{"compound": "polar orthorhombic hafnium(IV) oxide", "space_group": "Pca21, orthorhombic", "system": "Ta–Y defect pair (Ta_Hf–Y_Hf), charge -1, spin 1/2, about C1 symmetry, nucleus: Hf with 7 O at 2.04 to 2.23 Å, 3.45 Å from the atom with the most spin", "method": "PBEsol on HSE06 geometries", "remark": "hardly checked against measurements for such a metal; the electron may be partly the host's own; the isotropic part lacks core polarization", "¹⁷⁷Hf Fermi contact hyperfine interaction [MHz]": 18.4, "axial part (A∥ − A_iso)/2 of the ¹⁷⁷Hf hyperfine tensor [MHz]": -0.43}